Computed values

| Formula | Symmetry | Method | Optical permittivity ε_opt | Vibrational part of the static dielectric constant | RI | Birefringence magnitude | Below-gap reflectance | Electronic polarizability [Å³ per formula unit] |
|---|---|---|---|---|---|---|---|---|
| RbHo2Cu3S5 | Cmcm | r²SCAN | 7.00 | 10.2 | 2.65 | 0.132 | 0.204 | 35.5 |